Calculated properties

[r2SCAN+rVV10] molybdomenite (lead selenite): rms displacement along one axis at 0 K (Pb) = 0.039 Å, rms displacement along one axis at 0 K (Se) = 0.041 Å, rms displacement along one axis at 0 K (O) = 0.069 Å
[r2SCAN+SOC] W2Sr3O9 (C2/c), conduction-band electrons: Seebeck coefficient at 300 K (doping 1e+18 per cm³) = -533 μV/K, Seebeck coefficient at 300 K (doping 1e+19 per cm³) = -337 μV/K, Seebeck coefficient at 300 K (doping 1e+20 per cm³) = -157 μV/K, Seebeck coefficient at 300 K (doping 1e+21 per cm³) = -54 μV/K